Computed values

As measured, unstrained SeO2 (P42/mbc) has a refractive index of 1.76 (at 589 nm). Within G0W0+BSE, beta-SeO2 (space group Pmc21) (+0.8% biaxial strain in the (001) plane) is found to have a binding energy E_b of the lowest-energy direct exciton of 1.039 eV, a first bright exciton energy E_X of 4.812 eV and a refractive index at 589 nm including excitonic effects of 2.104.